Calculated properties

1. ordered In₀.₆Al₀.₄As₀.₂Sb₀.₈ in No. 5, (100) face, film thickness 14.9 Å: DFT-HSE06 surface energy 0.70 J/m^2